Ge₂TiSiO₈ (space group Pmmm, #47) by LAK (remark: doubtful: it includes the strain energy of another functional's geometry) => energy of mixing from GeSiO4 and GeTiO4 in the Pmmm structure 15.14 meV/atom